We ran SevenNet-0 (machine-learned potential) on Mg₂Cd₂Se₃Te (space group #156) and found that its elastic constant C44 is 11.63 GPa, its Poisson's ratio (Hill average) is 0.357, its longitudinal speed of sound in a polycrystal is 3.673 km/s, its transverse speed of sound in a polycrystal is 1.730 km/s and its elastic Debye temperature is 186.2 K.